Within DFT-r2SCAN, a carbon–hydrogen defect pair (C_{O}–H_{i}) in m-HfO2 (on O bonded to 3 Hf at 2.08 Å on average, magnetization 0 μB per cell at charge +3 and 1 μB per cell at charge +2, not the lowest-energy form at charge +2) (remark: it has rearranged away from the named sites; one charge is never the lowest (negative U); the host also self-traps holes; such energies were too low in their lab check) is found to have a vertical photoluminescence energy for hole capture at charge +2 of 2.66 eV.